Simulation summary

compound & symmetry & case & method & remark & result \\
\hline
Cr3Si-type Mo$_3$Pt & - & under biaxial strain of -1% in the (001) plane & DFT-PBEsol & - & electronic DOS in a window of about ±0.2 eV centered on the Fermi energy 0.995 states/eV per atom; ΔE vs. the undeformed cell 5.725 meV/atom; direction-averaged in-plane stress σ$_{ip}$ (positive for tension) -6.030 GPa \\
monoclinic Sr$_2$Cu$_2$HfSe$_5$ & C2/m & - & hybrid DFT (HSE06) & - & calculated E$_g$ (direct) 1.060 eV \\
rhombohedral La$_2$YAlO$_6$ & R-3 & - & SevenNet-0 (machine-learned potential) & - & min. optical phonon freq. at Γ (imag. as negative) 90.73 cm-1 \\
trigonal Cs$_2$La$_2$SSe$_3$ & P3m1 & - & DFT (r2SCAN) & - & calculated energy band gap 2.60 eV \\
trigonal RaIrPtO$_6$ & P-31m & - & DFT-PBEsol & - & calculated energy band gap 0.00 eV \\
tetragonal MnRu$_2$Al$_3$ & P4/mmm & - & DFT (r2SCAN) & doubtful & formation energy per atom -0.64 eV/atom \\
trigonal Hg$_2$Cd$_4$S$_3$Se$_3$ & P3m1 & - & Stillinger-Weber (force field) & - & bulk elastic modulus 59 GPa \\
tetragonal Hf$_2$FeZn & P4/mmm & - & DFT-PBEsol & without LO-TO splitting & highest optical phonon frequency at Γ 188 cm-1 \\